* rhombohedral I3 In1 K1 (R-3, No. 148): LDA formation energy per atom -1.29 eV atom⁻¹
* orthorhombic Ga2 Ir1 La1 (Cmcm, No. 63): HSE06 (remark: doubtful: it includes the strain energy of another functional's geometry) formation energy per atom -0.83 eV atom⁻¹
* wurtz-stannite Cu2FeSiS4, spins up-up-down-down: PBEsol+U net spin moment 0.00 μ_B/atom
* Mg2SnGeP4 (I-4): PBEsol lowest optical-branch frequency at the BZ center (negative for an imaginary mode) 89.00 cm-1, relative permittivity ε_r (electronic contribution, averaged over directions) 9.556, n_avg (long-wavelength limit, mean over directions) 3.091
* cubic Ba2 Mn1 Nb1 O6 (Fm-3m, No. 225), no spin: r2SCAN DOS within ~0.4 eV of E_F 0.619 states/eV per atom, energy difference ΔE with respect to the ferromagnetically initialised state 1973 meV per Mn atom
* monoclinic Au6 Cr1 Pd1 (C2/m, No. 12): SevenNet-l3i5 (machine-learned potential) (remark: without LO-TO splitting) maximum zone-center phonon frequency (no LO-TO splitting) 154 cm-1
* cubic Rb3 Ta1 Te4 (I-43m, No. 217), +3.6% biaxial strain in the (001) plane, other dimensions held: LDA theoretical minimum direct energy gap 1.304 eV
* monoclinic Ca1 Mg5 Se6 (C2/m, No. 12), +1.6% biaxial strain in the (100) plane: r2SCAN hole effective mass (harmonic mean over directions) 0.423 m_0, E_strained − E_unstrained 4.405 meV per atom, half-trace of the in-plane stress tensor (compression negative) 2.054 GPa
* GaAs3Sb4Se4Te8 (Pm): rev-vdW-DF2 ρ 6.183 g/cc, average nearest-neighbor distance 2.867 Å, lattice parameter a 7.109 Å, lattice parameter b 4.109 Å, c lattice constant 19.65 Å, conventional-cell β 97.59 °
* trigonal S1 Te5 Zn6 (P3m1, No. 156), -1.5% biaxial strain in the (10-10) plane: HSE06 theoretical band gap E_g 1.42 eV
* monoclinic Ag1 Cu2 O10 S2 (C2/m, No. 12), at 5 GPa: PET-OMAD-S (machine-learned potential) (remark: doubtful: a label or description may not fit the structure that was computed) volume 11.0 Å³ per atom
* TiNiSi2 (Pmn21): PBEsol formation energy per atom -0.64 eV atom⁻¹
* trigonal Hf1 Se5 Te5 Zr4 (P3m1, No. 156), -1.5% uniaxial strain along [1-100]: rev-vdW-DF2 DOS within ~0.4 eV of E_F 0.291 states/eV per atom, E_strained − E_unstrained 1.606 meV per atom, axial stress under uniaxial loading (tensile positive) -1.234 GPa
* HfTiSe4 (C2): rVV10 ΔE vs. C2/m order -0.663 meV per atom
* triclinic C5H10N10S2 (P-1, No. 2): rVV10 (remark: doubtful: two programs disagree under rVV10) hole effective mass (harmonic mean over directions) 6.164 m_0
* tetragonal Ge4 Hf1 Ta4 Ti1 Zr2 (P4mm, No. 99), -1% uniaxial strain along [100]: PET-MAD-S 1.6 (machine-learned potential) E_strained − E_unstrained -0.099 meV per atom, axial stress under uniaxial loading (tensile positive) 0.185 GPa
* trigonal Hg2 Pb2 S1 Se3 (P3m1, No. 156): r2SCAN volume 33.2 Å³ per atom
* hexagonal Fe1 Ge1 Hf1 (P63/mmc, No. 194): rSCAN DOS within ~0.2 eV of E_F 1.053 states/eV per atom, spin polarization near the Fermi level -44.99 %, largest local magnetic moment (spin contribution) 2.391 μ_B
* orthorhombic As1 Lu1 O1 V1 (Pmma, No. 51): HSE06 theoretical band gap E_g 1.19 eV
* tetragonal Br2 Cl4 K2 Te1 (I4/mmm, No. 139): HSE06 formation energy per atom -1.23 eV atom⁻¹
* monoclinic Ru2 Y3 Zn4 (C2/m, No. 12): r2SCAN volume 19.4 Å³ per atom
* monoclinic In2 Nb1 O8 Ta1 (P2, No. 3), +2.4% biaxial strain in the (010) plane, other dimensions held: PET-MAD-S 1.6 (machine-learned potential) E_strained − E_unstrained 17.61 meV per atom, half-trace of the in-plane stress tensor (compression negative) 9.308 GPa
* orthorhombic Ag1 As2 Au1 Ca2 (Amm2, No. 38): r2SCAN ΔE vs. P-6m2 order 2.870 meV per atom
* rhombohedral K1 O3 Ta1 (R-3, No. 148): SevenNet-0+D3(BJ) (machine-learned potential) G_VRH 31.00 GPa, polycrystalline Young's modulus (Hill) 81.78 GPa, E − E(Pm-3m) 57.70 meV per atom, Voigt-Reuss-Hill Poisson ratio ν_VRH 0.319, longitudinal wave speed c_L in a polycrystal 4.473 km/s, transverse sound velocity v_t of the polycrystalline aggregate 2.306 km/s [measured: K1 O3 Ta1 (Pm-3m): shear modulus 124 GPa, Young's modulus 316 GPa, Poisson's ratio 0.27]